Calculated properties

According to hybrid DFT (HSE06), F<sub>P</sub> in cubic ordered Ga<sub>0.75</sub>Al<sub>0.25</sub>P in P-43m, #215 (an ordered alloy, with the pure elements as reservoirs) (remark: not checked against measurements) has a formation energy with Fermi level in mid gap of -0.88 eV, a most stable charge with Fermi level in mid gap of 0.00 e, a formation energy with Fermi level at valence band top (charge +2) of -2.88 eV, a formation energy with Fermi level at valence band top (charge 0) of -0.88 eV and a formation energy with Fermi level at valence band top (charge -2) of 3.38 eV.
According to hybrid DFT (HSE06), Re<sub>Mg</sub> in cubic ordered Mg<sub>0.25</sub>Zn<sub>0.75</sub>Se in P-43m, #215 (an ordered alloy, with the pure elements as reservoirs) (remark: a hybrid suits this metal reservoir poorly; not checked against measurements) has a formation energy with Fermi level in mid gap of 5.14 eV, a most stable charge with Fermi level in mid gap of 1 e, a formation energy with Fermi level at valence band top (charge +3) of 2.98 eV, a formation energy with Fermi level at valence band top (charge +2) of 3.12 eV, a formation energy with Fermi level at valence band top (charge +1) of 3.82 eV and a formation energy with Fermi level at valence band top (charge 0) of 5.47 eV.